crystal; symmetry; system; method; result
LaAg5Zn7; C2; neutral Zn vacancy (VZn) (next to 5 Ag, 2 La and 5 Zn), 26-atom cell; HISS; DOS within ~0.4 eV of EF 0.353 states/eV per atom
SrGaAlS4; P4/nbm; (100) slab, 11.0 Å film; DFT-PBEsol; γ_surf 0.29 J m⁻²
Ru2IrO6; P-3m1; (0001) slab, 8.2 Å film; DFT (r2SCAN); work function 5.53 eV
Li2TlAsI6; R-3; (11-20) surface, 10.8 Å film; DFT-PBEsol; ionization potential 6.09 eV